Pb₂Fe₂OS₂F₂ [I4/mmm, No. 139], -1% equibiaxial strain in (001) by r2SCAN => cell volume per atom 16 A^3/atom
In₄AlP₄As [Imm2, No. 44], +1.5% equibiaxial strain in (010) by r2SCAN => cell volume per atom 26 A^3/atom
WAs2 [C2/m] by HSE06 => cell volume per atom 17 A^3/atom
HfNi₂Si₂ [I4/mmm, No. 139] by HSE06 => cell volume per atom 13 A^3/atom